First-principles data

Within hybrid DFT (HSE06), the (100) surface plane of monoclinic C16H12CdCl2N4O2 [C2/c] (terminated by Cl over Cd, from the bulk band edges) is found to have an electron affinity of 4.07 eV.

Li_{Sr} in tetragonal strontium scandium oxide (Sr3Sc2O6) [I4/mmm] (Wyckoff 4e, x = 0, y = 0, z = 0.18) was studied in r²SCAN with HSE06 band edges (remark: further charges may be stable), where its transition level above valence band (0/-1) equals 0.62 eV and its transition level below conduction band (0/-1) equals 3.42 eV.

N_{Sb} in orthorhombic strontium aluminum antimonide (Sr5Al2Sb6) [Pnma] (8d site (0.17, 0.56, 0.17), growth conditions most favorable to the defect) was studied in r²SCAN+rVV10 with HSE06 band edges, where its formation energy with Fermi level at valence band top (charge 0) equals 2.88 eV, its formation energy with Fermi level at valence band top (charge -1) equals 4.23 eV and its formation energy with Fermi level at valence band top (charge -2) equals 5.70 eV.

Within DFT (r2SCAN), orthorhombic barium niobium oxide (BaNb2O6) [C2221] is found to have a nearest neighbours (Nb–O) of 1.84 Å and a nearest neighbours (Ba–O) of 2.75 Å.

Within r²SCAN with HSE06 band edges, Ho_{Mg} in cubic magnesium tin oxide (Mg6SnO8) [Fm-3m] (remark: further charges may be stable; The perfect crystal gains by a distortion that a defect or a carrier set off in another calculation, so it is probably unstable at 0 K, and these numbers are for the undistorted form) is found to have a unpaired electrons outside 4f shells (charge +1) of 0.00 and a unpaired electrons outside 4f shells (charge 0) of 1.

Within DFT (r2SCAN), a dilute Sc solute in Rh [Fm-3m] (remark: it replaces Rh) is found to have a heat of solution from its element of -2.27 eV, a heat of solution at saturation of 0.65 eV, a change of volume of 4.0 Å³ per solute atom and a strongest binding with a neighbouring vacancy of 0.00 eV.

Within r²SCAN with HSE06 band edges, N_{O} in monoclinic LuYO2(O2) [Cm] (position 2a, x/a = 0.59, y/b = 0, z/c = 0.78) (remark: further charges may be stable) is found to have a unpaired electrons (charge +3) of 0.00, a unpaired electrons (charge +1) of 2, a unpaired electrons (charge 0) of 1 and a unpaired electrons (charge -1) of 0.00.

Within r²SCAN+rVV10, the (110) surface plane of B1 NaBr (terminated by NaBr over NaBr) is found to have a surface energy of 0.40 J/m2. Experimentally, NaBr (Fm-3m) has a surface energy of 0.178 J/m² ((001) face, extrapolated to 0 K, cleavage or contact angle).

W_{i} in orthorhombic strontium tungsten nitride (Sr3WN4) [Pmn21] (at the allowed chemical potentials that minimize its formation energy) was studied in r²SCAN with HSE06 band edges (remark: further charges may be stable), where its formation energy with Fermi level at valence band top (charge -2) equals 13.46 eV.

The (210) surface plane of cubic ordered Ga0.25Al0.75P [P-43m] (terminated by a half-occupied layer of GaAl over 2 P, from the bulk band edges) was studied in DFT (r2SCAN), where its electron affinity equals 3.77 eV.

Within r²SCAN+rVV10 with HSE06 band edges, Re on W's site in 2H-WTe2 [P63/mmc] is found to have a unpaired electrons (charge +1) of 0.00, a unpaired electrons (charge 0) of 1 and a unpaired electrons (charge -1) of 0.00.

V_{N} in monoclinic Ba(N3)2 [P21/m] (2e site (0.78, 0.25, 0.58), in equilibrium with the decomposition products of the host) was studied in r²SCAN with HSE06 band edges (remark: From another starting structure this defect rearranged the whole cell, so a lower form exists, its energies are upper limits, and its levels may be wrong), where its formation energy with Fermi level at valence band top (charge +2) equals -2.15 eV, its formation energy with Fermi level at valence band top (charge +1) equals -2.89 eV, its formation energy with Fermi level at valence band top (charge 0) equals 0.53 eV and its formation energy with Fermi level at valence band top (charge -1) equals 5.25 eV.

Within r²SCAN+rVV10, monoclinic mercury cadmium sulfide (HgCd2S3) [Cc] is found to have a computed band gap of 0.89 eV.

monoclinic cerium plutonium bromide (CePuBr6) [C2/m] was studied in hybrid DFT (HSE06), where its computed layer band gap equals 3.43 eV.

H_{i} in orthorhombic SnB4O7 [Pmn21] was studied in r²SCAN with HSE06 band edges, where its transition level above valence band (+1/-1) equals 3.29 eV and its transition level below conduction band (+1/-1) equals 1.50 eV.

monoclinic C7H5N4Tl [C2/c] was studied in r²SCAN+rVV10, where its layer electron affinity equals 1.90 eV, its layer thickness between outermost nuclei equals 15.49 Å, its layer spacing in the crystal equals 16.00 Å and its shortest contact between layers equals 2.42 Å.